When Ti$_{3}$Ni$_{2}$Au in P$\bar{3}$m1, no. 164 is calculated with r2SCAN meta-GGA, the quadrupole coupling size (Au) is 42.7 MHz and the highest NQR line (Au) is 21.4 MHz.
When Ir$_{2}$CoSi in Cmcm, no. 63 is calculated with r2SCAN + spin-orbit coupling, the orbital moments (spins along c, Ir) is 0.011 μB, the orbital moments (spins along c, Si) is 0.001 μB, the orbital moments (spins along b, Ir) is 0.025 μB, the orbital moments (spins along b, Co) is 0.068 μB and the orbital moments (spins along b, Si) is -0.006 μB.
We ran r2SCAN + spin-orbit coupling on CB electrons in Sc$_{2}$GeO$_{5}$ in C2/c, no. 15 and found that its Seebeck coefficient at 300 K (doping 1e+21 per cm³) is -54 μV/K.
When ZrAuGaAl in Pmmm, no. 47 is calculated with r2SCAN meta-GGA, the field gradient Vzz (Au) is 20.1 ×10²¹ V/m² and the field gradient's asymmetry (Au) is 0.42.
We ran r2SCAN+rVV10 on NaBr$_{2}$Cl$_{6}$ in C2/c, no. 15 and found that its nearest neighbours (Cl–Cl) is 2.01 Å, its nearest neighbours (Br–Cl) is 2.27 Å and its nearest neighbours (Na–Cl) is 2.76 Å.
We ran r2SCAN meta-GGA on SrMgPt$_{2}$Zn in I$\bar{4}$m2, no. 119 and found that its field gradient Vzz (Pt) is -20.1 ×10²¹ V/m² and its field gradient's asymmetry (Pt) is 0.55.
We ran r2SCAN+rVV10 on Cs2N2F in C2/m and found that its volume is 25 Å³/atom.
We ran r2SCAN+rVV10 with HSE06 band edges on the hexagonal CdS(10$\bar{1}$0)/PbSe(100) heterointerface (remark: this method missed its lab check) and found that its conduction offset (film less substrate) is 0.45 eV.